According to r²SCAN ΔSCF on r²SCAN+rVV10 geometries, a C atom (bonded to 2 F and C) of intact adsorbed hexafluorobutadiene on bare monoclinic HfO2(001) (coverage 0.95 per nm²) (remark: not checked against measurements; the surface is metastable, as it has a lower form; at best metastable, as a reacted form is lower; a bond of the surface opens) has a ΔBE(C 1s) vs. C bonded to 2 F and C in C₄F₆(g) of -0.68 eV, an initial-state contribution to the C 1s core-level shift relative to C bonded to 2 F and C in gas-phase C₄F₆ of 0.42 eV and a C 1s final-state shift vs. C with 2 F and one C as nearest neighbors in C₄F₆ vapor of -1.10 eV.
At the PBEsol ΔSCF on r²SCAN+rVV10 geometries level, a C atom (in a molecule with no bond to the surface; bonded to 2 H, N and C; one of 2 alike) of intact adsorbed tetramethylethylenediamine on (101) face of alpha-cristobalite SiO₂ carrying 4.9 hydroxyls per square nanometre as single silanols (surface coverage 0.61 nm⁻²) (remark: not checked against measurements) shows a core-level C 1s binding-energy shift (relative to C bonded to 2 H, N and C in gaseous tmeda) of 0.97 eV.